DFT results

With r²SCAN+rVV10, we obtain for the reaction La-O + HCl → La-Cl + H-O of one molecule with one La-O bond in LaAlO₃ in the amorphous state (at a typical 2.43 Å La–O bond (attacked La with CN = 8 to O, leaving O bound to 4 La, angles 103°, 105° and 110° to the bond), final state) (remark: a learned potential made the glass; other bonds change too; the molecule falls apart with no barrier; the attacked bond doesn't fully break) a La(attacked)–O(leaving) distance of 2.59 angstrom, a La···Cl separation of the attacked centre and the guest molecule's Cl of 2.84 angstrom, an internuclear distance r from the transferred H to the Cl of the attacking molecule of 2.63 angstrom and a distance between the leaving O and the transferred H of 1.01 angstrom.